First-principles data

Q: What does DFT (PBEsol) give for Mg4La2RhAg (Amm2)?
A: The N(E) within ~0.4 eV of EF is 0.613 states/eV per atom.

Q: What does HSE06 hybrid DFT give for Mo replacing Pd (MoPd) (site 1 of 2) in PtPd4Se8 (R-3m) (with 25% molybdenum)?
A: The N(E) within ~0.4 eV of EF is 0.353 states/eV per atom.

Task: estimate the HSE06 hybrid DFT result for a neutral W vacancy (VW) (site 2 of 2) in W2Mo3AlN6 (P3m1) (48-atom supercell, referenced to the pure elements) (remark: doubtful: it includes the strain energy of another functional's geometry).
Answer: E_f 1.31 eV

Q: What does DFT (PBEsol) give for a neutral Cd vacancy (VCd) in BeCdSSe (P3m1) (36-atom supercell, referenced to the pure elements)?
A: The E_f is 1.30 eV.

Q: What does HSE06 hybrid DFT give for the (010) face of Sn3GeSi2 (Cm) (6.4 Å film with H-terminated surfaces)?
A: The electron affinity χ is 3.10 eV.

Q: What does r2SCAN+rVV10 give for the (110) face of NbCoCuIn (F-43m) (6.5 Å thick layer)?
A: The E_surf is 2.11 J m-2.

Task: estimate the DFT-LDA result for Ba4Sb3 (I-43d).
Answer: N(E) within ~0.4 eV of EF 0.972 states/eV per atom

Task: estimate the r2SCAN+D3(BJ)-ATM result for Pt replacing Ir (PtIr) in CaIrO4 (P21/c) (1 of 4 replaced) (remark: doubtful: it includes the strain energy of another functional's geometry).
Answer: substitutional energy 1.53 eV

Task: estimate the TM result for TiAgAuGa (P4/nmm).
Answer: calculated VBM–CBM gap 0.00 eV

Task: estimate the DFT-LDA result for Al replacing Hg (AlHg) in MnHgTe2 (R-3m) (1 of 7 replaced) (remark: doubtful: it includes the strain energy of another functional's geometry).
Answer: substitutional energy 0.45 eV

Task: estimate the HSE06 hybrid DFT result for Cu replacing Mg (CuMg) (next to 1 S and 3 Se) in ordered Mg0.5Cd0.5S0.5Se0.5 (Cm) (1 of 8 replaced).
Answer: calculated widest band gap in the vicinity of the Fermi level 1.462 eV, calculated energy gap between occupied and unoccupied states 0.000 eV and maximum site-projected spin moment 0.338 Bohr magnetons

Task: estimate the HSE06 hybrid DFT result for Zr6RuSi2 (P-62m).
Answer: N(E) within ~0.4 eV of EF 0.786 states/eV per atom, VRH shear modulus G 58.09 GPa, aggregate Young's modulus Y (VRH) 151.8 GPa, elastic stiffness constant C11 212.9 GPa, elastic stiffness constant C12 80.96 GPa and elastic stiffness constant C13 107.5 GPa

Q: What does r2SCAN meta-GGA give for a neutral O interstitial (O(i)) in ordered In0.875Ga0.125As0.75Sb0.25 (Pm) (32-site supercell)?
A: The largest host-atom relaxation distance is 0.581 Å.

Task: estimate the PBEsol+DMFT result for the (100) surface of Mg4NiO5 (C2/m) (4.3 Å film).
Answer: largest local d moment surviving at long times in the paramagnet 1.757 Bohr magnetons and highest instantaneous on-site magnetic moment of the d electrons 1.824 Bohr magnetons

Task: estimate the DFT (PBEsol) result for a neutral Ag antisite on the Ni site (AgNi) (site 3 of 4) in Ni4AuAgIn6 (P2/m) (36-site supercell).
Answer: N(E) within ~0.4 eV of EF 0.439 states/eV per atom

Q: What does r2SCAN meta-GGA give for HfTi2NbN4 (P4mm)?
A: The a is 3.094 Å and the unit-cell parameter c is 8.714 Å.